reaction MoH2(EtCp)2* → MoH2(cyclo[C(CH2CH2)CHCHCHCH])(EtCp)* + H* on Mo(110) precovered with 1.7 (EtCp) per nm², A = 1.75 nm²; optB88-vdW//rev-vdW-DF2 (remark: the same calculation in rev-vdW-DF2 missed its lab check on clean surfaces' barriers); apparent activation barrier, referenced to the gas-phase reactant -2.56 eV; transition-state destabilisation relative to the clean surface, both energies referenced to the gas (positive = less stable) 1.24 eV